Computed values

A Nb atom occupying a Hf lattice site neighboring a Ca atom occupying a Hf lattice site in m-hafnium oxide (charge -2, spin 1/2, about C1 symmetry, nucleus: Nb with 7 O at 1.95 to 2.27 Å, part of the defect and with the most spin) was studied in r2SCAN on HSE06 geometries (remark: transition-metal guests' couplings missed their lab check; the orbital term is left out, and may be large; in a test radical the isotropic part was over 25% off the all-electron value), where its axial part (A∥ − A_iso)/2 of the niobium-93 hyperfine tensor equals -89.7 MHz.